r2SCAN+rVV10 run on zinc blende GaN with Sr on 25% of the cation sites and Sn on 25% of the cation sites, stress-free, one quasi-random Ga24Sr12Sn12N48 cell (remark: not checked against measurements; a structure has almost no gap, so the k-mesh may be too coarse) finished: relative energy with respect to the wurtzite phase = 70.0 meV per formula unit
r2SCAN-D4/SMD//B3LYP-D4 with 12 explicit outer waters run on cathodic reaction of [Pt(OH)₅(H₂O)]⁻ with 2 H⁺ and 2 e⁻ to give [Pt(OH)₃(H₂O)]⁻ and 2 H₂O in aqueous media (remark: the method's mean absolute error on like measurements is 0.30 V) finished: standard reduction potential vs. SHE = 0.57 V
detailed balance with unit sticking on rev-vdW-DF2 run on surface-bound MoO₂I₂ on silicon-terminated Mo₃Si(110) (remark: this method missed its lab check on binding energies) finished: base-10 logarithm of the desorption rate constant in s⁻¹ at 200 °C = -22.1, base-10 logarithm of the desorption rate constant in s⁻¹ at 300 °C = -15.0, base-10 logarithm of the desorption rate constant in s⁻¹ at 400 °C = -10.0
PBEsol on HSE06 geometries run on monoclinic HfO2 [P21/c], interstitial Ta, charge 0, spin 1/2, about C1 symmetry, nucleus: Ta with 6 O at 2.07 to 2.35 Å and 3 Hf at 2.60 to 2.83 Å, part of the defect and with the most spin finished: local spin population from Voronoi analysis = 0.354 electrons
r2SCAN+rVV10 run on organosilicate glass (SiCOH) with two methyl groups to three Si (modelled as Si27C18O45H54), reaction Si-O + H2S → Si-SH + H-O of one molecule with one Si-O bond, at one 1.63 Å bond picked for a low transition state, with the attacked Si bonded to 4 O, and the leaving O to 2 Si at an angle of 126° to the bond, at the transition state (remark: the glass is a bond-switching model) finished: imaginary frequency (rest of the glass fixed) = 278 1/cm, Si–O distance for the scissile bond (attacked to departing atom) = 1.84 Å, internuclear distance r between the attacked silicon and the sulfur of the attacking molecule = 2.59 Å, separation of the migrating hydrogen from the molecule-derived sulfur = 1.71 Å, O(leaving)–H(transferred) distance = 1.13 Å
HSE06 ΔSCF run on amorphous HfO2 on amorphous SiO2 (model 2), Hf atom (bonded to 7 O at 2.04 to 2.36 Å; 5.4 Å into the amorphous HfO2 from the interface) in a stack (remark: atoms' shifts narrowly missed their lab check; one small model of the interface; the frozen core made Hf's shifts 21% too large in test molecules) finished: Hf 4f chemical shift from the average binding energy in the bulk-like region of the amorphous HfO₂ = 0.29 eV
r2SCAN run on ZnO, Coᵢ (remark: a lower state may be missing) finished: number of singly occupied orbitals in the +3 charge state = 4, number of singly occupied orbitals in the +2 charge state = 3, number of singly occupied orbitals in the +1 charge state = 2, on-site magnetic moment of Co in the +3 charge state, integrated over the PAW sphere = 2.85 μ_B, on-site magnetic moment of Co in the +2 charge state, integrated over the PAW sphere = 2.58 μ_B, on-site magnetic moment of Co in the +1 charge state, integrated over the PAW sphere = 1.92 μ_B
r2SCAN+rVV10 run on t-phase HfO₂ (space group P42/nmc) with 12.5 cation% Ce, stress-free, one quasi-random Hf28Ce4O64 cell (remark: not checked against measurements; the tetragonal cell is distorted, and is tetragonal only on average) finished: tr(ε∞)/3 = 5.08
transition-state theory on r2SCAN+rVV10 run on Cu₂O(100) with 5.6×10¹⁴ cm⁻² bridging OH (copper native oxide model), (cyclopentadienyl)tris(dimethylamido)hafnium adsorbed, 1.43 nm² cell (remark: not checked against measurements) finished: Arrhenius parameter Ea of molecular desorption at 250 °C = 1.14 eV, log10 of the prefactor of molecular desorption in s⁻¹ at 250 °C = 19.6, log10 of the molecular desorption rate constant in s⁻¹ at 150 °C = 6.0, log10 of the molecular desorption rate constant in s⁻¹ at 250 °C = 8.6, log10 of the molecular desorption rate constant in s⁻¹ at 350 °C = 10.3, log10 of the molecular desorption rate constant in s⁻¹ at 450 °C = 11.6
r2SCAN-D4//ωB97X-D3(BJ) run on the gas-phase dissociative ionization e⁻ + Hf(SiH3)Cl3 → HfCl3 + SiH3⁺ + 2 e⁻ (remark: not checked against measurements) finished: thermochemical threshold Eth(0 K) = 10.84 eV
a collision-limit estimate on r2SCAN-D4//PBE0-D3(BJ) run on gas-phase reaction W(CF3)Cl5 → WCl5 + CF3 (remark: not checked against measurements; spin-orbit coupling is treated only roughly) finished: maximum possible log10 k∞ at 200 °C, k∞ in s⁻¹ = 8.7, maximum possible log10 k∞ at 300 °C, k∞ in s⁻¹ = 10.5, maximum possible log10 k∞ at 400 °C, k∞ in s⁻¹ = 11.8
r2SCAN run on GaAs [No. 186], (10-10) Holt-type IDB (remark: not checked against measurements) finished: planar fault energy = 454 mJ/m²
LDA run on monoclinic (P21/c) HfO2 with Ba on 9.38% of the cation sites and compensating vacancies on 4.69% of the O sites, stress-free, one quasi-random Hf29Ba3O61 cell (remark: not checked against measurements) finished: shortest edge length of the pseudo-cubic unit cell = 5.064 Å, median of the three pseudocubic lattice parameters = 5.191 Å, longest edge of the pseudocubic cell = 5.267 Å
transition-state theory on rev-vdW-DF2 on r2SCAN+rVV10 geometries run on amorphous SiN:H containing 20 at.% hydrogen (modeled as Si₄₄N₆₂H₂₆), one Ar atom (remark: not checked against measurements; the glass is a bond-switching model; uncertain by an order of magnitude or more; a real film may be far more permeable) finished: base-10 logarithm of the dilute-gas permeability P in mol/(m s Pa) at 25 °C, median across 5 cells = -67.3, base-10 logarithm of the dilute-gas permeability P in mol/(m s Pa) at 200 °C, median across 5 cells = -47.7, base-10 logarithm of the dilute-gas permeability P in mol/(m s Pa) at 400 °C, median across 5 cells = -37.8
r2SCAN+rVV10 with PBEsol's Born charges and ε∞ run on perovskite CaTiO₃:La,Al (2 La_Ca + 2 Al_Ti per 8 f.u.), one quasi-random cell, stress-free, space group P1, pseudocubic axes a ≤ b ≤ c, single domain at 0 K and fixed strain (remark: this method missed its lab check; the perovskite cell's tilts and polarity may come from its cation order; the cell is polar, so this may be a frozen ferroelectric's response; r2SCAN+rVV10 overestimates undoped CaTiO3's permittivity) finished: average static dielectric constant = 87.2, a-axis static dielectric constant = 90.6, εb(0) = 84.7, c-axis static dielectric constant = 86.4
RPBE on r2SCAN geometries run on IrAl [No. 221], slip by 1/2[1-11] on the (110) plane, under 2% tensile biaxial strain in the plane (remark: not checked against measurements) finished: GSFE at full slip (normal relaxation only) = 1401 mJ/m²
binary-encounter-Bethe (BEB) theory on Hartree-Fock orbitals with an ωB97M-V threshold run on gaseous RhHCl2, name: dichlorohydridorhodium (remark: not checked against measurements; Hartree-Fock's electronic state may differ from DFT's; a ground state's spin is unsure) finished: total electron-impact ionization cross section at the peak = 10.8 Å², electron energy at the peak of the ionisation cross section = 76 eV
transition-state theory on optB88-vdW//r2SCAN+rVV10 (no better than guessing on published processes) run on Cu2O(100) with 5.6 bridging OH per nm² (a model of copper's native oxide) versus methylated amorphous SiO2 (a model of SiOCH), with 2.8 Si-CH3 and 1.4 OH per nm², initial uptake of bis(ethylcyclopentadienyl)ruthenium after the inhibitor butylphosphonic acid (100 Pa; a layer with a one-molecule gap in each cell wherever it stays, which leaves SiOCH with none), precursor at 10 Pa (remark: r2SCAN+rVV10 missed its lab check on sticking probabilities; first steps on ideal surfaces, not a film's selectivity; one patch of a glass that a learned potential made; the limits are for a further step that takes 1 s or no time; the slab may have a lower form; this approach missed its lab check on selectivity; uptake on SiOCH may be too high; uptake on oxidised Cu is rough) finished: lower bound of log10 of the oxidized-Cu-to-SiOCH uptake-rate ratio at 150 °C = -20.0, upper limit of log10 of the uptake rate on oxidised Cu over that on SiOCH at 150 °C = -16.3
r2SCAN run on Ru interstitial in a-MgSiO₃, charge +3, Fermi level at mid-gap, mean over cells' lowest sites (remark: not checked against measurements; a learned potential made the glass) finished: solution energy relative to bulk Ru = 5.14 eV, solution energy referenced to the isolated Ru atom = -1.14 eV
optB88-vdW on rev-vdW-DF2 geometries run on α-SiO₂(0001) (quartz) bearing 9.7 geminal Si-OH groups per nm², ordered monolayer of the silanetriol C10H7F17O3Si (O-H* + R-Si(OH)3 → O-Si(OH)2R* + H2O, R = 1H,1H,2H,2H-perfluorodecyl), 2.44 molecules per nm², 1 per cell (remark: this kind of calculation missed its lab check; such changes were mostly too negative; the silanes aren't cross-linked) finished: Φ_coated − Φ_uncoated (step in E_vac at zero band bending) = 0.88 eV
ωB97M-V/SMD//B3LYP-D4 run on the aqueous cleavage of the Si-O bond of SiF3-OSiH3 (a cluster model of SiO2) by H2PO4⁻, 3 further explicit waters, etchant at 1 mol/L, associative path (remark: this method missed its lab check) finished: gas-phase ΔEel part of the activation Gibbs energy at 25 °C = 48.7 kJ mol⁻¹, continuum solvation term of the activation Gibbs energy ΔG‡ at 25 °C = -19.8 kJ mol⁻¹, ΔZPE term of the free-energy barrier ΔG‡ at 25 °C = -1.5 kJ mol⁻¹, ΔH‡_thermal (25 °C, excl. ZPE) = -1.6 kJ mol⁻¹, −TΔS‡ at 25 °C = 2.7 kJ mol⁻¹
RPBE ΔSCF on r2SCAN+rVV10 geometries run on pristine ruthenium (0001) substrate, surface Ru atom (bonded to 9 Ru, and to Si and I of the adsorbate; 0.1 Å above the adsorbate-free surface's top heavy atom) beside reacted SiH2I2 (split into Si (on Ru), 2 × H (on Ru) and 2 × I (on Ru)), coverage 0.99 per nm² (remark: its lab check passed, but had no case like this; other products may be lower) finished: binding energy of the Ru 3d5/2 photoemission line (zero at the Fermi level, calibrated using one measured line) = 279.71 eV, Ru 3d5/2 CLS relative to the substrate component = -0.29 eV
ωB97M-V//r2SCAN+rVV10 with a CCSD(T) cluster correction run on hydrogen-terminated 4H-SiC (0001) with bilayer-height steps, reaction SiH2(g) + H* → SiH3* (insertion in a surface bond) at a surface C atom at a step's edge, 2.62 nm² cell (remark: not checked against measurements; a barrierless path may exist; a structure isn't fully relaxed) finished: apparent activation energy (TS relative to the separated reactants) = 0.60 eV
RPBE ΔSCF on r2SCAN+rVV10 geometries run on NiSi(010) (clean surface, Pnma indexing, b = shortest axis), Si atom (in F3Si; bonded to 3 F, and to Si of the surface) of reacted SiF4 (split into F3Si (on Si) and F (on Si)), coverage 0.89 per nm² (remark: not checked against measurements; the thin slab distorts; the surface is metastable, as it has a lower form; other products may be lower) finished: Si 2p3/2 CLS relative to Si coordinated to 4 F in an isolated SiF₄ molecule, with the pre-adsorption surface work function added = -4.84 eV
r2SCAN run on InGaZnO₄ (amorphous, low density, 5.53 g/cm³), H atom (of a hydroxyl; nearest O at 1.033 and 1.51 Å; its O has Ga at 1.86 Å (which has 4 O), Ga at 1.90 Å (4 O)) at interstitial H (charge +1; as a hydroxyl; nearest metals Ga at 2.3 Å, Ga at 2.3 Å, Zn at 2.5 Å, In at 2.9 Å and In at 3.0 Å) (remark: such values missed their lab check, which had only other elements; a learned potential made the glass; includes a lasting rearrangement of the glass) finished: ²H quadrupole coupling constant C_Q = 0.126 MHz, asymmetry ηQ of the quadrupole coupling tensor = 0.28
transition-state theory on HSE06-D3(BJ)//r2SCAN+rVV10 with a CCSD(T) cluster correction run on otherwise H-terminated Si(110), reaction SiH2Cl2(g) → SiHCl2* + H* (dissociative adsorption) at two bonded surface atoms (bare Si and bare Si), 1.25 nm² cell (remark: r2SCAN+rVV10 missed its lab check on barriers) finished: decadic logarithm of the rate per available site in 1/s, from the gas phase over the barrier, at 1 Torr and 400 °C = 0.3, decadic logarithm of the rate per available site in 1/s, from the gas phase over the barrier, at 1 Torr and 600 °C = 0.5, decadic logarithm of the rate per available site in 1/s, from the gas phase over the barrier, at 1 Torr and 800 °C = 0.7, decadic logarithm of the rate per available site in 1/s, from the gas phase over the barrier, at 1 Torr and 1000 °C = 0.8, base-10 logarithm of the rate constant (s⁻¹) at 400 °C, with the adsorbed state as the initial state = 8.6, base-10 logarithm of the rate constant (s⁻¹) at 600 °C, with the adsorbed state as the initial state = 9.3
rev-vdW-DF2 run on elementary step CNH* → NH* + C* on TiN(100) with mixed N/Ti termination finished: C-N bond length in the transition state (breaking bond) = 2.27 Å, transition-state imaginary-mode wavenumber with immobile slab atoms, sign dropped = 176 1/cm, net Bader charge of the adsorbate at the transition state = -0.62 e, ZPVE correction to the forward barrier height = -0.11 eV
LAK run on face-centered cubic Pb (remark: not checked against measurements; the lattice has imaginary phonons at 295 K in one or more functionals) finished: Fermi surface area (both spin channels included) = 36.9 Å⁻², mean Fermi velocity vF = 14.8 ×10⁵ m/s, density of states at the Fermi level = 0.493 states/(eV atom)
r2SCAN-D4//PBE0-D3(BJ) run on the gas-phase reaction PH3 + NH3 → PH2(NH2) + H2 (remark: not checked against measurements; the barrier from the reactants' complex may be much higher) finished: one-step activation enthalpy at 298 K relative to the separated reactants = 243.7 kJ mol⁻¹
ωB97M-V/C-PCM//B3LYP-D4 with no outer waters and a literature proton hydration energy run on the aqueous half-reaction [Cu(NH3)2(H2O)4]²⁺ + e⁻ ⇌ [Cu(NH3)2]⁺ + 4 H2O (remark: the same calculation in ωB97M-V/SMD missed its lab check) finished: standard reduction potential vs. SHE = 0.92 V
r2SCAN run on the hcp Ru(0001) / about 15 Å of melt-quenched TiN / hcp Ru(0001) junction, the lowest in energy of 3 small samples, listed from the bottom up, close-packed rows parallel (remark: a learned potential made the glass) finished: average QTAIM (Bader) charge of the interlayer Ti atoms = 1.73 e, average QTAIM (Bader) charge of the interlayer N atoms = -1.68 e
r2SCAN run on Y2CoGa8 [P4/mmm], r2SCAN structure finished: ballistic conductance per unit area across the (001) plane = 0.315 ×10¹⁵ S/m², ballistic conductance per unit area across the (100) plane = 0.586 ×10¹⁵ S/m², ballistic conductance per unit area across the (110) plane = 0.616 ×10¹⁵ S/m², ballistic conductance per unit area across the (101) plane = 0.566 ×10¹⁵ S/m², ballistic conductance per unit area across the (111) plane = 0.600 ×10¹⁵ S/m²